Calculated properties

When the thallium vanadium fluoride Tl2VF6 (Fm-3m, #225) is calculated with DFT-PBEsol, the E_f is -2.36 eV per atom. When the (11-20) face of CdInPS (R3m, #160) (t_film = 6.2 Å) is calculated with DFT-HSE06, the calculated energy gap is 2.22 eV. We ran PBEsol+D3(BJ) on I_{Se} in Bi3SbSeTe5 (R3m, #160) (substituted fraction x = 1/4) (remark: doubtful: it includes the strain energy of another functional's geometry) and found that its energy of substitution is 0.12 eV. We ran DFT-PBEsol on the (001) face of osmium bismuth selenide OsBiSe (P2_1/c, #14) (t_film = 12.0 Å) and found that its work function φ is 4.48 eV. When RbF2 (I4/mmm) is calculated with DFT-r2SCAN, the cell parameter a is 3.893 Å and the cell parameter along the c axis is 7.402 Å. We ran DFT-PBEsol on the (010) face of Mg-La-Pt-Ag compound Mg4La2PtAg (Amm2, #38) (t_film = 6.6 Å) and found that its N(E) within ~0.2 eV of EF is 0.730 states/eV per atom. When Ti5Ta (P-62m) is calculated with DFT-PBEsol, the N(E) within ~0.2 eV of EF is 1.496 states/eV per atom. When Ga_{Al} (6-fold site) in Ba-Al compound Ba7Al13 (P-3m1, #164) (substituted fraction x = 1/26) is calculated with DFT-PBEsol, the energy of substitution is -0.29 eV. We ran r²SCAN+D3(BJ)-ATM on Sn substituting for Pt in VPt3 (Pm-3m) (1 in 24) and found that its N(E) within ~0.4 eV of EF is 0.789 states/eV per atom, its spin polarization near EF is 67.46 %, its net spin magnetic moment per cell is 13.34 μ_B and its maximum local spin moment is 1.884 μ_B. When a neutral H interstitial in NiMoF6 (R-3) (32-atom cell, from the pure elements) is calculated with DFT-PBEsol, the energy of formation is 0.56 eV. When the rubidium lithium telluride RbLiTe (P4/nmm, #129) is calculated with DFT-PBEsol, the average electron effective mass is 0.23 m₀. We ran optB88-vdW on the (100) face of Cu-Zn compound Cu2Zn3 (Fdd2, #43) (t_film = 4.3 Å) and found that its work function φ is 4.40 eV.